Computed values

Formula & Space group & Case & Theory & Remark & Result \\
\hline
ordered In0.2Ga0.8As0.2Sb0.8 & R3m, No. 160 & - & HSE06 & - & calculated band-gap energy 0.00 eV \\
Mg2PbF6(11-20) surface & P-31m, No. 162 & 10.6-Å-thick slab & HSE06 & - & calculated band-gap energy 6.66 eV \\
ordered Ta0.5Nb0.5As0.5P0.5 & P1, No. 1 & - & TM & - & calculated electronic gap between occupied and empty levels 0.000 eV \\
Pu2Ni2In & P4/mbm & (100) surface, 3.5 Å film & PBEsol+SOC & not the ground state & calculated band-gap energy 0.00 eV \\
BaPt2CuGa4(10-10) surface & R-3m, No. 166 & 4.9-Å-thick slab & r²SCAN-L & doubtful & DOS within ~0.2 eV of E_F 0.404 states/eV per atom \\
SrSiAs2O8 & - & (100) film, about 12 Å thick (on the ordered crystal's own axes), with S for the outermost O & PBEsol & - & nearest-neighbor distance averaged over all atoms 1.808 Å; distance between the outermost atomic planes 12.28 Å; nearest-neighbour distance from a substitution site to the rest of the slab 2.268 Å \\
MgHf2Ir3(110) surface & P4/mmm, No. 123 & 4.4-Å-thick slab & r2SCAN & - & surface energy γ 1.85 J/m2 \\
LaNiO3 & R-3c, No. 167 & - & HSE06 & doubtful & DOS within ~0.4 eV of E_F 0.088 states/eV per atom; largest on-site spin moment 1.212 μ_B \\
SnPbTi2O6 & I4mm, No. 107 & - & HSE06 & - & energy relative to the composition-weighted average of PbTiO3 and SnTiO3 in their P4mm forms -3.832 meV per atom \\
Zr6SiSb2 & P31m, No. 157 & substitutional niobium on the zirconium site (Nb_Zr) (12-fold site), sublattice concentration 1/18 & WC & doubtful: it includes the strain energy of another functional's geometry & ΔE_sub 0.72 eV \\
BaCu2GeS4 & P3121, No. 152 & neutral sulfur vacancy (V_S) (site 2 of 2), 24 atoms/cell & r2SCAN & - & average outward displacement of the defect's nearest neighbors 0.185 Å; largest displacement magnitude among host-lattice atoms 0.536 Å \\
ordered HgS0.75Se0.25 & P3m1, No. 156 & - & r2SCAN & - & lattice constant a 4.235 Å; lattice parameter c 27.73 Å \\
Rb2TeSe2(110) surface & Cmc21, No. 36 & 19.0-Å-thick slab & HSE06 & - & E_vac − E_VBM 4.45 eV \\
CaMg2Cu2 & I4/mmm & neutral Cu interstitial, 25-atom cell & PBEsol & - & DOS within ~0.4 eV of E_F 0.469 states/eV per atom \\
CsLiMgS2(100) surface & I-4m2, No. 119 & 8.3-Å-thick slab & PBEsol & - & E_vac − E_VBM 5.13 eV \\
Ga4Al4NP7 & Cm, No. 8 & - & r2SCAN & - & lattice constant a 24.76 Å; b 3.793 Å; lattice parameter c 6.531 Å \\
La5Zn4Al(101) surface & P4/mmm, No. 123 & 10.9-Å-thick slab & HSE06 & doubtful: it includes the strain energy of another functional's geometry & surface energy γ 1.05 J/m2 \\
Mg3Sc4Al(110) surface & P4/mmm, No. 123 & 9.9-Å-thick slab & LDA & - & DOS within ~0.2 eV of E_F 1.369 states/eV per atom \\
In3N2P & P3m1, No. 156 & - & TM & - & DOS within ~0.4 eV of E_F 0.077 states/eV per atom \\
Y3PSb2 & I4/mmm & (100) surface, 10.5 Å film & r²SCAN+rVV10+SOC & doubtful: it includes the strain energy of another functional's geometry & surface energy γ 1.34 J/m2 \\
CrAl & - & (110) film, about 11 Å thick, with Zn for the outermost Al & LDA & doubtful & DOS within ~0.2 eV of E_F 0.738 states/eV per atom; spin polarisation of the electronic states near the Fermi level 11.40 %; largest on-site spin moment 2.883 μ_B \\
LaNiSb(11-20) surface & P63/mmc, No. 194 & 10.9-Å-thick slab & MACE-MPA-0 (machine-learned potential) & - & surface energy γ 1.03 J/m2 \\
SrRuSi2 & - & (010) film, about 8 Å thick (on the ordered crystal's own axes) & PBEsol & - & E_vac − E_F 3.57 eV \\
ordered Ga0.8Al0.2As & I-4m2, No. 119 & - & r2SCAN & - & lattice constant a 4.010 Å; lattice parameter c 28.34 Å \\